First-principles data

compound, space group, case, functional, remark, result
Sr3NiPtO6, R-3c, "neutral F interstitial, 44-atom cell", r²SCAN, -, calculated maximum bandgap in the neighbourhood of the Fermi energy 1.725 eV; calculated energy gap between occupied and unoccupied states 0.000 eV
Hf1 Se2 Ta1 Te2, #12, -, optB88-vdW, doubtful: it includes the strain energy of another functional's geometry, formation energy -0.81 eV/atom
As2 Ba1 Ir1 Ni1 (100) surface, #119, 4.0 Å slab, r²SCAN, -, average nearest-neighbor distance 2.519 Å; z_max − z_min of the slab's atomic positions 3.756 Å; minimum distance between any two atoms 2.273 Å
Sn4S6SeTe, P3m1, "Sb substituting for Sn (site 4 of 4), 1 in 16", optB88-vdW, -, density of states within about 0.4 eV of the Fermi energy 0.164 states/eV per atom
B4 Fe1 Ni4 Pd2 Ru1, #38, -, r²SCAN, -, calculated band gap Eg 0.00 eV
Cd4 Se5 Sn1 (110) surface, #139, 11.4 Å slab, PBEsol, -, calculated band gap Eg 0.00 eV
Ba2RhCu2, R-3m, "Ni substituting for Cu, 1 in 14", PBEsol, -, ΔE_sub -0.18 eV
Pt1 S1 Se1, #164, "ultrathin sheet, thickness of 2 layers", r2SCAN+rVV10, -, ionization energy 6.27 eV
Al3 Hf1 Sc1 Zn1, #160, -, HSE06, -, calculated band gap Eg 0.00 eV
L10 AuCu, P4/mmm, "Sb substituting for Cu, 1 in 16", LDA, -, density of states within about 0.4 eV of the Fermi energy 0.304 states/eV per atom
C2 Ga1 Mn4 Zn1, #187, "Mn_Ga×, 32 atoms per supercell", r2SCAN+rVV10, -, density of states within about 0.4 eV of the Fermi energy 0.403 states/eV per atom; spin polarization ratio near the Fermi energy -29.20 %; net spin magnetisation per cell 43.06 Bohr magnetons; highest spin magnetic moment among all atomic sites 3.933 Bohr magnetons
Ga1 V1 Zn2, #123, "O_i×, 32-atom cell, chemical potentials of the pure elements", PBEsol, -, E_f -0.60 eV
HfIrCu4, F-43m, "Nb substituting for Hf, 1 in 4", PBEsol, -, ΔE_sub 0.72 eV
Cd2Zn3Te5, Cm, "neutral H interstitial, 30-atom cell", PBEsol+D3(BJ), -, net spin magnetisation per cell 1 Bohr magnetons
Ga3 Mg2 Pd1 (10-10) surface, #194, 9.0 Å slab, r2SCAN+D3(BJ), doubtful: it includes the strain energy of another functional's geometry, surface energy σ 1.00 J m⁻²
Al1 Cr3 Mn2 Se8, #166, "Mn_Cr×, 28-atom cell, chemical potentials of the pure elements", SevenNet-0 (machine-learned potential), -, E_f 0.45 eV
Cu1 Pb1 S3 Y1, #62, "Sb_Pb, 1/8 substitution", PBEsol0, "doubtful: the cells may differ in a second way, such as a distortion that only some of them made, so their differences needn't come from the stated change", calculated maximum bandgap in the neighbourhood of the Fermi energy 1.837 eV; calculated energy gap between occupied and unoccupied states 1.837 eV
Au1 In2 Na3, #227, "In_Au×, 24 atoms per supercell", LDA, -, density of states within about 0.4 eV of the Fermi energy 0.345 states/eV per atom
Co1 Ge4 Ni1, #69, -, HSE12s, -, density of states within about 0.4 eV of the Fermi energy 0.253 states/eV per atom
Cs4SSe, R-3m, "P substituting for S, 1 in 4", HISS, -, calculated maximum bandgap in the neighbourhood of the Fermi energy 1.732 eV; calculated energy gap between occupied and unoccupied states 1.732 eV; net spin magnetisation per cell 1 Bohr magnetons; highest spin magnetic moment among all atomic sites 0.770 Bohr magnetons
In5GaAsPSb4, Cm, -, PET-MAD-S 1.6 (machine-learned potential), -, bulk modulus B 48 GPa
Hf1 N5 Ti2 Zr2, #107, "Ti_Zr× (site 2 of 2), 50 atoms per supercell", r²SCAN, -, average nearest-neighbor outward relaxation at the defect site -0.058 Å; maximum host-atom displacement 0.069 Å
Au1 Pd2 Y2 (100) surface, #127, 14.8 Å slab, PBEsol, -, workfunction 3.49 eV
Ni3PdCu8Si4, Immm, -, PET-OMat-S (machine-learned potential), -, polycrystalline shear modulus in the Voigt-Reuss-Hill approximation 31.59 GPa; isotropic Young's modulus in the Voigt–Reuss–Hill (VRH) scheme 88.84 GPa; highest Gamma-point phonon wavenumber of the calculated cell 293.9 cm⁻¹; ΔE_mix vs. I4/mmm NiCu2Si and I4/mmm PdCu2Si 5.131 meV per atom; polycrystalline Poisson's ratio ν (Hill average) 0.406; longitudinal wave speed cL in a polycrystal 5.026 km/s